Computed values

We ran harmonic transition-state theory on optB88-vdW//rev-vdW-DF2 on the reaction Ir(Me-amd)(CO)* → Ir(CO)* + Me-amd* on Ir(111) (Me-amd: N,N'-dimethylacetamidinate) (remark: the same calculation in rev-vdW-DF2 missed its lab check on barriers) and found that its log₁₀ of the forward rate constant kf (s⁻¹) at 200 °C is 11.4, its log₁₀ of the forward rate constant kf (s⁻¹) at 300 °C is 11.7, its log₁₀ of the forward rate constant kf (s⁻¹) at 400 °C is 12.0 and its lg(k_rev/s⁻¹) at 300 °C, site-normalised, unit coverages is 12.1.
We ran harmonic transition-state theory on rev-vdW-DF2 on the reaction Ru(dmbd)(CO)3* + O* → Ru(CH3C(CH2)C(CH2)CH2)(CO)3* + OH* on Ru(10-15) (dmbd: 2,3-dimethylbutadiene) (remark: this method missed its lab check on barriers; the barrier may be too low, as DFT didn't follow the whole path; a much lower path may exist) and found that its log10(kf/s⁻¹) at 200 °C, per site at unit coverages is -10.4, its log10(kf/s⁻¹) at 300 °C, per site at unit coverages is -6.3, its log10(kf/s⁻¹) at 400 °C, per site at unit coverages is -3.4 and its lg(k_rev/s⁻¹) at 300 °C, site-normalised, unit coverages is -13.2.
When HCl* + O* → OH* + Cl* on the silicon-terminated (112) surface of tetragonal MoSi2 is calculated with harmonic transition-state theory on r²SCAN+rVV10//rev-vdW-DF2 (remark: the same calculation in rev-vdW-DF2 missed its lab check on barriers; the surface itself rearranges), the log10(kf/s⁻¹) at 200 °C, per site at unit coverages is 12.7, the log10(kf/s⁻¹) at 300 °C, per site at unit coverages is 12.5, the log10(kf/s⁻¹) at 400 °C, per site at unit coverages is 12.3 and the lg(k_rev/s⁻¹) at 300 °C, site-normalised, unit coverages is -2.8.
We ran harmonic transition-state theory on optB88-vdW//rev-vdW-DF2 on the reaction Cu(CH3C(O)CHC(CH2)O)* → Cu* + CH3C(O)CHC(CH2)O* on Cu(111) (remark: the same calculation in rev-vdW-DF2 missed its lab check on barriers) and found that its log₁₀ of the forward rate constant kf (s⁻¹) at 200 °C is 6.6, its log₁₀ of the forward rate constant kf (s⁻¹) at 300 °C is 7.7, its log₁₀ of the forward rate constant kf (s⁻¹) at 400 °C is 8.4 and its lg(k_rev/s⁻¹) at 300 °C, site-normalised, unit coverages is 11.5.